Computed values

monoclinic BaSrCa2F8 (P2/m) / WC (remark: doubtful: it includes the strain energy of another functional's geometry) / formation energy referenced to the R-3m phases of BaCaF4 and SrCaF4: 5.236 meV/atom